First-principles data

formula & symmetry & observed & method & speed of sound for longitudinal waves [km/s] & transverse elastic wave velocity [km/s] & Debye temperature T$_{D}$ [K] \\
\hline
PrNi$_{5}$ & P6/mmm & Debye temperature = 230 K (hexagonal) & rev-vdW-DF2 & 5.23 & 2.75 & 379 \\